Computed values

r²SCAN and PBEsol+U gives NiIn2S4 (nickel indium sulfide) in #74 a static relative permittivity of 13.9.
r2SCAN gives BiAlTeO6 in P312 a static relative permittivity of 22.5.